Simulation summary

With HSE06 on r2SCAN geometries, we obtain for an O atom (bonded to 4 In; 3.47 Å from the defect) at interstitial H (charge -1; as a hydroxyl; nearest metals Ga at 2.5 Å, Zn at 2.7 Å, In at 2.8 Å, In at 3.1 Å and In at 3.1 Å) in low-density amorphous InGaZnO4 (4.75 g/cm³) (remark: such values missed their lab check; a learned potential made the glass; metals trap two of the electrons, and in HSE06 such forms are almost never as stable as charge +1; includes a lasting rearrangement of the glass; the sign means little, as η is near 1) a ¹⁷O quadrupolar coupling constant C_Q of 2.04 MHz.